Calculated properties

When a single Ru atom adsorbed on a pseudomorphic W bilayer on Mo(110) is calculated with RPBE (remark: not checked against measurements; the added element's arrangement is assumed), the hopping diffusion barrier in the easiest direction is 0.814 eV.
We ran CCSD(T)//ωB97X-D3(BJ) on electron-impact ion-pair formation from gas-phase SiH₃I giving SiH₃⁺ and I⁻ (remark: not checked against measurements) and found that its thermochemical threshold energy at 0 K is 8.22 eV.